First-principles data

formula; case; functional; remark; result
the reaction CO* → C* + O* on Mo(110); -; r²SCAN+rVV10//rev-vdW-DF2; the same calculation in rev-vdW-DF2 missed its lab check; "energy barrier for the surface reaction from the adsorbed initial state 0.90 eV; Ea,app (from the gas-phase reactant) -1.26 eV"
the reaction CH3CO* → CH3* + CO* on Ru(0001); -; RPBE//rev-vdW-DF2; -; energy barrier for the surface reaction from the adsorbed initial state 1.06 eV
Al(CH₃)F₂* dissociation to Al(CH₃)F* + F* at the (211) surface of rhodium; -; RPBE//rev-vdW-DF2; -; "energy barrier for the surface reaction from the adsorbed initial state 1.09 eV; Ea,app (from the gas-phase reactant) 0.05 eV"
SiH₃CH₃* → CH₃* + SiH₃* on the Si-terminated TiSi(210) surface (b < c < a); -; RPBE//rev-vdW-DF2; -; "energy barrier for the surface reaction from the adsorbed initial state 1.35 eV; Ea,app (from the gas-phase reactant) 0.97 eV"
CH₂C dissociation into CH₂ and atomic C on the Al-terminated (001) surface of θ-CuAl₂; -; optB88-vdW//rev-vdW-DF2; the same calculation in rev-vdW-DF2 missed its lab check; energy barrier for the surface reaction from the adsorbed initial state 1.62 eV
the reaction Al(CH3CH(CH2)CH3)2F* → Al(CH3CH(CH2)CH3)2* + F* on Al-terminated Al3Ti(110); -; r²SCAN+rVV10//rev-vdW-DF2; "the same calculation in rev-vdW-DF2 missed its lab check; only an estimate, as no saddle converged"; "energy barrier for the surface reaction from the adsorbed initial state 0.60 eV; Ea,app (from the gas-phase reactant) -1.18 eV"
Nb(CH₃)₂Cl₂_ads → Nb(CH₃)₂Cl_ads + Cl_ads on silicon-terminated NbSi₂(101̄2); -; RPBE//rev-vdW-DF2; "the surface itself rearranges; the barrier may be far too high, as the path may not begin at the reactant's lowest pose"; energy barrier for the surface reaction from the adsorbed initial state 0.64 eV
reaction Ta((CH3)3CN)(N(CH3)2)3* → Ta((CH3)3CN)(CH3NCH2)(N(CH3)2)2* + H* on Al-terminated Al3Ta(110) precovered with 15.1 H per nm²; cell cross-section 1.86 nm^2; r²SCAN+rVV10//rev-vdW-DF2; the same calculation in rev-vdW-DF2 missed its lab check on clean surfaces' barriers; "energy barrier for the surface reaction from the adsorbed initial state 1.75 eV; Ea,app (from the gas-phase reactant) 0.54 eV"